First-principles data

[DFT (LDA)] galena (PbS), (001) face, 14.6 Å thick film: ionization potential = 4.4 eV [lab value: PbS (Fm-3m): ionisation energy 5 eV (photoemission threshold)]
[DFT-PBEsol] GeSi₂O₆ (space group C2): volume = 13 Å³ per atom
[DFT-PBEsol] Li₂CdPd (space group Fm3̄m): density of states within about 0.4 eV of the Fermi level = 0.322 states/eV per atom
[DFT (LDA)] Ni₂AuAlSb₂ (space group R3m): density of states within about 0.2 eV of the Fermi level = 0.405 states/eV per atom
[optB88-vdW] WMo₃S₈ (space group Pmm2), Bi at the Mo position (Bi_Mo) (site 2 of 3), 1/6 substitution (remark: doubtful): net spin moment of the cell = 0.083 μB, largest spin moment on one atom = 0.021 μB
[PET-OMat-S (machine-learned potential)] Si₃Ge₂Sn (space group P3m1): formation energy = 0.1 eV per atom
[DFT (r2SCAN)] (100) ThCo₂As₂ surface (space group P4/nmm), 6.2 Å thick film: net magnetic moment = 0.3 μB per atom
[DFT (LDA)] ZrWC (space group P3m1): density of states within about 0.2 eV of the Fermi level = 0.578 states/eV per atom, mean Fermi velocity = 2.087 10⁵ m/s
[DFT (LDA)] Sn₃GeI₈ (space group R3̄m): formation energy = -0.8 eV per atom
[DFT (LDA)] FeSe (space group P4/nmm), atomically thin sheet, layer count 2 (remark: doubtful): density of states within about 0.2 eV of the Fermi level = 0.725 states/eV per atom
[DFT-PBEsol] (112̄0) ZnSnCTe surface (space group R3m), 7.6 Å thick film: mean distance to the nearest neighbour = 2.169 Å, distance between the film's outermost nuclei = 6.926 Å, shortest distance between two atoms = 1.946 Å
[DFT-PBE] Na₂K₂HCl₃ (space group I4/mmm) (remark: doubtful): hole mass (harmonic mean over directions) = 3.779 m_e
[DFT (LDA)] BN (space group Fmm2), neutral vacancy on the N sublattice (V_N), 24-atom host supercell (remark: doubtful): net spin moment of the cell = 0.439 μB, largest spin moment on one atom = 0.074 μB
[MACE-MPA-0 (machine-learned potential)] (112̄0) AgZn₃ surface (space group P6̄m2), 5.7 Å thick film: surface energy = 0.7 J/m²
[DFT-PBEsol] NaLiO₄ (space group P2/m): bulk modulus = 46 GPa
[DFT (r2SCAN)] CsGaS₂-mC16: formation energy = -1.3 eV per atom